Calculated properties

With r²SCAN with spin–orbit coupling, we obtain for conduction-band electrons in ordered CaHf0.5Ti0.5O3 (P21/c) a highest power factor normalised by the relaxation time at 300 K of 28 ×10¹⁰ W/(m K² s), a highest power factor normalised by the relaxation time at 600 K of 58 ×10¹⁰ W/(m K² s) and a highest power factor normalised by the relaxation time at 900 K of 74 ×10¹⁰ W/(m K² s).

With r2SCAN, we obtain for the yttrium bismuth vanadium oxide YBi3V4O16 (C222) a longitudinal e_max of 0.04 C/m², a largest longitudinal piezoelectric charge coefficient of 1.0 pC/N, a largest shear component of the piezoelectric strain tensor of 4.6 pC/N, an absolute value of the hydrostatic piezoelectric charge coefficient of 0.0 pC/N, an effective g_33 along the optimum direction of 3.3 mV m/N and a largest electromechanical coupling k_t² of 0.0 %.

Calculations on the strontium platinum fluoride SrPtF6 (R-3m) with r2SCAN (remark: has imaginary modes; without LO-TO splitting) yield a highest phonon wavenumber at q = 0 (without LO–TO splitting) of 621 cm-1.

With r²SCAN with spin–orbit coupling, we obtain for p-type conduction in ordered Sr3.5Ca0.5PdO6 (R32) a S (300 K, doping 1e+18 cm⁻³) of 583 μV/K, a S (300 K, doping 1e+19 cm⁻³) of 386 μV/K, a S (300 K, doping 1e+20 cm⁻³) of 204 μV/K and a S (300 K, doping 1e+21 cm⁻³) of 94 μV/K.

With r2SCAN, we obtain for the barium calcium yttrium oxide BaCa2Y6O12 (P-6) (T = 600 K) a cubic anharmonic force as a percentage of the harmonic force at classical thermal displacements of 22, a percentage contribution of four-phonon processes to the scattering of heat-carrying phonons of 12 and an off-diagonal contribution to lattice thermal conductivity in percent of 36.

With r2SCAN, we obtain for the manganese iron telluride MnFe3Te4 (Cm) an rms atomic displacement of manganese per Cartesian direction at 298 K of 0.115 Å, an rms atomic displacement of iron per Cartesian direction at 298 K of 0.129 Å and an rms atomic displacement of tellurium per Cartesian direction at 298 K of 0.122 Å.

Calculations on intermetallic LaCuGa3 (I4mm) with r2SCAN yield an rms atomic displacement of lanthanum per Cartesian direction at 0 K of 0.035 Å, an rms atomic displacement of copper per Cartesian direction at 0 K of 0.045 Å and an rms atomic displacement of gallium per Cartesian direction at 0 K of 0.044 Å.

With r²SCAN+rVV10, we obtain for chalcopyrite CdSnAs2 (I-42d) a dν/dP of the highest-wavenumber mode of 5.6 cm-1/GPa, a Gruneisen parameter of the highest phonon mode of 1.41, a lowest Grüneisen parameter among modes from 50 cm-1 upward of -0.6 and a volumetric elastic modulus of 58 GPa.